First-principles data

4H-silicon carbide, carbon-site fluorine, 4H polytype, charge +3, Cs symmetry, atom: the defect's F, with 4 Si as neighbours
functional: r²SCAN
single-atom spring constant k_max along the stiffest direction with all other atoms clamped: 4.38 eV/Å²
second-largest eigenvalue of the single-atom Hessian (all other atoms frozen): 3.44 eV/Å²
smallest eigenvalue of the on-site force-constant matrix with all other atoms held fixed: 3.02 eV/Å²

alpha-quartz silica, oxygen-site nitrogen neighboring silicon-site aluminum, charge 0, C1 symmetry, atom: the defect's N, with 1 Si and 1 Al as neighbours
functional: r²SCAN
single-atom spring constant k_max along the stiffest direction with all other atoms clamped: 31.8 eV/Å²
second-largest eigenvalue of the single-atom Hessian (all other atoms frozen): 5.74 eV/Å²
smallest eigenvalue of the on-site force-constant matrix with all other atoms held fixed: 4.17 eV/Å²

silicon (Si), nitrogen on a lattice site neighboring boron on a lattice site, charge -1, C3v symmetry, atom: the defect's N, with 3 Si as neighbours
functional: r²SCAN
single-atom spring constant k_max along the stiffest direction with all other atoms clamped: 19.1 eV/Å²
second-largest eigenvalue of the single-atom Hessian (all other atoms frozen): 18.9 eV/Å²
smallest eigenvalue of the on-site force-constant matrix with all other atoms held fixed: 5.51 eV/Å²

beta-Si3N4 in P63/m, B on Si's site next to C on Si's site, charge 0, C1 symmetry, atom: the defect's B, with 4 N as neighbours
functional: r²SCAN
single-atom spring constant k_max along the stiffest direction with all other atoms clamped: 26.0 eV/Å²
second-largest eigenvalue of the single-atom Hessian (all other atoms frozen): 21.5 eV/Å²
smallest eigenvalue of the on-site force-constant matrix with all other atoms held fixed: 11.9 eV/Å²